DFT results

clean AlAs(001)-c(4×4)β, reaction GaCl3(g) → GaCl2* + Cl* (dissociative adsorption) at the two atoms of one dimer (bare As and bare As), the dimer is the middle one of its block, 1.28 nm² cell by r2SCAN+rVV10 => Ga-As distance at the transition state (a bond that the reaction forms) 2.98 Å, Cl-As distance at the transition state (a bond that the reaction forms) 2.45 Å, Ga-Cl distance at the transition state (a bond that the reaction breaks) 3.21 Å